Calculated properties

Within DFT-r2SCAN, AlB2Ir5Y2 [#127] is found to have a colour CIELAB (L*) of 76, a colour CIELAB (a*) of -1, a colour CIELAB (b*) of 1 and a colour CIELAB (C*) of 1.
Within DFT-r2SCAN, Zn2In2O5 [P63/mmc] is found to have a bulk modulus of 154 GPa.